- CaF₂ (calcium fluoride) in Fm3̄m, +3% (110) biaxial strain: HSE03 calculated E_g^dir 9.008 eV, reciprocal of the direction-averaged inverse hole effective mass 1.976 m_e [observed: unstrained CaF2 (fluorite, Fm-3m): smallest direct gap 11.7 eV (single crystal, Γ15-Γ1 interband transition, above exciton peak, reflection spectra)]
- La₂TiN₂S₂ in I4/mmm: PET-OMAD-S (machine-learned potential) (remark: without LO-TO splitting) highest-frequency Γ mode without LO–TO splitting 418 cm^-1
- Hg₂Zn₅S₇ in R3m: PET-OMAD-S (machine-learned potential) lowest zone-center optical phonon frequency (negative if imaginary) 18.82 cm^-1
- GdKSe₂ in R3̄m: MACE-MPA-0 (machine-learned potential) bulk modulus K 32 GPa
- Ni2AgCu5 in Pmm2: AM05 N(E) within ~0.2 eV of E_F 0.507 states/eV per atom
- V4PbSiN2 in P2/m: r²SCAN mean atomic volume 12.7 A^3/atom
- Mn₂S₃ (manganese(III) sulfide) in R3̄c, -1.5% (0001) biaxial strain: r²SCAN calculated energy gap 0.00 eV
- Sr₂LaTaO₆ in C2/m: HSE06 calculated E_g^dir 5.434 eV, reciprocal of the direction-averaged inverse hole effective mass 2.998 m_e
- La₂FeCoO₆ in R3̄, uniaxial strain ∥ [0001]: -2.25%, transverse dimensions constant: HSE06 calculated energy gap 2.95 eV
- NbMoRuCo in F4̄3m, uniaxially strained by +2.4% along [111]: GGA-PBEsol cell length a 6.087 angstrom, crystallographic density D_x 10.28 g/cm3, average nearest-neighbor distance ⟨d_NN⟩ 2.571 angstrom, minimum first-shell coordination distance d_min of Mo 2.560 angstrom, longest Mo bond length in the first coordination shell 2.873 angstrom, average transverse strain -1.016 %
- CdSn₄Se₅ in I4/mmm: optPBE-vdW N(E) within ~0.2 eV of E_F 0.064 states/eV per atom
- ZnHgSSe in P3m1, -4.5% biaxial strain in the (10-10) plane, other dimensions held: r²SCAN lowest zone-center optical phonon frequency (negative if imaginary) 20.73 cm^-1
- ZnSe (zinc selenide) in P6₃/mmc: OFR2 calculated energy gap 0.00 eV [observed: ZnSe (F-43m): band gap 2.82 eV]
- YAuO₂ in P6₃/mmc, ε_biax = +1% in the (0001) plane, all other strains zero: HSE06@PBE calculated energy gap 3.46 eV
- CrNi₃ in Pmmm: PBEsol+DMFT calculated energy gap 0.00 eV
- GaIn₃As₂Sb₂ in Pm: OFR2 (remark: doubtful: it includes the strain energy of another functional's geometry) formation enthalpy -0.20 eV/atom
- HfZrMoS6 in P-31c: vdW-DF-cx spin polarization ratio near the Fermi energy 43.44 %, max. atomic spin moment m_s 1.365 μ_B
- Ca₈CoNi₃ in Pm: r²SCAN magnetization M 0.14 μB per atom
- Zr₂Ti₃Si₄ in P2₁/c: PET-OMAD-S (machine-learned potential) bulk modulus K 137 GPa
- Cd5HgSSe5 in P3m1: PBE0 strong optical absorption onset E_onset at 10 μm⁻¹ 3.031 eV, optical reflectivity at a wavelength of 589 nm 22.07 %, real part of the complex refractive index at 589 nm 2.747, optical constant k at λ = 589 nm 0.242, real part of the complex refractive index at 193 nm 2.223, optical constant k at λ = 193 nm 1.408
- Al₃In₃Se₂S₄ in P1: GW (G0W0@r2SCAN) calculated E_g^dir 1.043 eV
- B2 RhAl in Pm-3m, -0.75% biaxial strain in the (001) plane: mBEEF mean atomic volume 12.9 A^3/atom
- B2 NiTi in Pm-3m, at 4 GPa: TPSS calculated energy gap 0.00 eV [observed: NiTi (austenite, Pm-3m) at ambient pressure: band gap 0 eV (metallic, no gap)]
- CBr₃F₃Ge in C2/m, under 4 GPa: r2SCAN+rVV10 (remark: doubtful) reciprocal of the direction-averaged inverse hole effective mass 2.028 m_e